Task: estimate the DFT (PBE) result for rhombohedral MgHgSeTe in No. 160 (remark: without LO-TO splitting).
Answer: top zone-centre optical mode 232 cm⁻¹

Q: What does SevenNet-l3i5 (machine-learned potential) give for hexagonal AgRu₃Si₂ in No. 191?
A: The Hill-averaged shear modulus GH is 40.65 GPa, the Young's modulus (Voigt–Reuss–Hill average) is 114.0 GPa, the elastic tensor component C11 is 224.2 GPa, the elastic tensor component C12 is 170.3 GPa, the elastic tensor component C13 is 181.7 GPa and the elastic tensor component C33 is 246.3 GPa.

Q: What does DFT (PBE) give for an ultrathin sheet of C (in-plane εxx = εyy = -1.2%) (remark: doubtful)?
A: The vacuum work function is 4.14 eV.

Task: estimate the CHGNet 0.3.0 (machine-learned potential) result for monoclinic ZrTi₃O₈ in No. 8 (external pressure of 10 GPa).
Answer: average volume per atom 12.2 Å³ per atom

Task: estimate the DFT (PBEsol) result for a sheet of NbWS2Se2 (-0.5% uniaxial strain along a shortest lattice vector).
Answer: lattice parameter along the a axis 3.278 Å, cell length b 5.724 Å, average nearest-neighbor distance ⟨dNN⟩ 2.451 Å, vertical distance between the top and bottom atoms 3.253 Å, shortest W–X distance (X in the first shell) 2.397 Å and largest W–ligand distance in the first coordination shell 2.539 Å

Q: What does DFT (PBEsol) give for rhombohedral AgNa₇O₄ in No. 166?
A: The average volume per atom is 20.2 Å³ per atom.

Task: estimate the HSE06@PBE result for monoclinic CdZnW₂O₈ in No. 3 (uniaxial [010] strain of +3%).
Answer: calculated Eg 4.64 eV

Q: What does DFT (PBEsol) give for monoclinic LaY₅Ta₂O₁₄ in No. 12?
A: The average volume per atom is 13.1 Å³ per atom.

Task: estimate the r2SCAN meta-GGA result for orthorhombic Pb₃CdTe₄ in No. 74.
Answer: lattice parameter along the a axis 6.480 Å, cell length b 6.492 Å, c-axis length 25.37 Å, ρ 7.745 g/cc, average nearest-neighbor distance ⟨dNN⟩ 3.092 Å and shortest Pb–X distance (X in the first shell) 3.134 Å

Q: What does PBE+rVV10L give for Sc3GaGe in Pm-3m?
A: The average volume per atom is 25.0 Å³ per atom.

Q: What does SevenNet-0 (machine-learned potential) give for orthorhombic MnPO₄ in No. 63 (+2% equibiaxial strain in (001))?
A: The energy difference ΔE with respect to the unstrained lattice is 4.746 meV atom⁻¹ and the average in-plane stress (σxx + σyy)/2 (tensile > 0) is 3.268 GPa.

Task: estimate the PET-OMat-S (machine-learned potential) result for cubic Sc₃BSn in No. 221 (uniaxial [111] strain of -1%).
Answer: lowest q = 0 optical phonon frequency ν_opt (minus sign if imaginary) 126.9 cm⁻¹